Simulation summary

Formula	Space group	Theory	Result
Cs2 K1 Rb1 Te2	P$\bar{4}$m2	HSE03+SOC	volume 55.0 Å³ per atom
C1 Sc1 Se1 Y1	P6$_3$mc	HSE06	lowest optical phonon at the zone centre (negative if imaginary) 82.11 cm⁻¹
Au3 Rh1 Ta2	Pm	r2SCAN+D3(BJ)-ATM	calculated band gap 0.00 eV
Al10 Nb1 Ta1	P312	HSE06	calculated band gap 0.00 eV
Ba1 Li1 Si1	P6$_3$/mmc	AM05	density of states within about 0.2 eV of the Fermi level 1.530 states/eV per atom
Al2 Cd3 Te6	R3	r²SCAN	volume 34.5 Å³ per atom
Cs1 La1 S1 Te1	R3m	PET-MAD-S 1.6 (machine-learned potential)	volume 37.4 Å³ per atom
Hf1 Rh9 V2	P$\bar{3}$m1	RPA@r2SCAN	energy of mixing from VRh3 and HfRh3 in the Pm-3m structure 6.431 meV/atom